(11$\bar{2}$0)-oriented Hf$_{2}$InN surface (No. 160), d$_{slab}$ = 6.4 Å by r2SCAN meta-GGA => E$_{vac}$ − E$_{F}$ 3.42 eV
(100)-oriented LaSiZn$_{3}$ surface (No. 107), d$_{slab}$ = 8.3 Å by r2SCAN meta-GGA => density of states within about 0.2 eV of the Fermi energy 0.588 states/eV per atom